First-principles data

Pd4SnSb3 in Imm2 / r2SCAN / number of electrons in occupied 5s states per Sb atom: 1.7 / E_F-referenced center of mass of the occupied Sb 5s partial DOS: -9.70 eV / number of electrons in occupied 5p states per Sb atom: 3.3 / E_F-referenced center of mass of the occupied Sb 5p partial DOS: -3.62 eV